Computed values

Task: estimate the HSE06 on r2SCAN geometries result for an O atom (neighbours Zn at 1.94 Å (which has 4 O), Zn at 1.95 Å (4 O), Zn at 2.04 Å (4 O), In at 2.23 Å (3 O); 3.5 Å from the defect) at an O vacancy holding one H (charge -1; as H on metal; the missing O was bonded to 1 In, 1 Ga and 1 Zn; nearest metals In at 1.7 Å, Zn at 1.8 Å, Ga at 2.3 Å, In at 3.7 Å and In at 4.2 Å) in amorphous InGaZnO4 of low density (4.75 g/cm³) (remark: such values missed their lab check; a learned potential made the glass; metals trap two of the electrons, and in HSE06 such forms are almost never as stable as charge +1).
Answer: quadrupole coupling C_Q of ¹⁷O -2.18 MHz and field-gradient asymmetry η 0.16